Simulation summary

formula & symmetry & system & method & lowest optical phonon at the zone centre (negative if imaginary) [cm⁻¹] \\
\hline
Sn2Si3 & Cm & +2% biaxial strain in the (001) plane & GFN1-xTB (tight binding) & 21.92 \\